| compound | space group | method | remark | mixing energy relative to KCaAs and KCaP in the P4/nmm structure [meV atom⁻¹] |
|---|---|---|---|---|
| K₂Ca₂AsP | No. 99 | DFT-LDA | doubtful: it includes the strain energy of another functional's geometry | 1.297 |